Computed values

Compound, Space group, Theory, Stiffness coefficient c15 [GPa]
Na2ReBr6, "R-3, rhombohedral", r²SCAN+rVV10, 2.5